6H-CdI2 (P-3m1): theory against experiment

Lattice constant c
- measured: 20.52 Å (P-3m1 polytype with c = 20.52 A)
- calculated, PBE+D3(BJ): 20.5 Å

Lattice constant a
- measured: 4.24 Å (P-3m1 polytype with c = 20.52 A)
- calculated, PBE+D3(BJ): 4.241 Å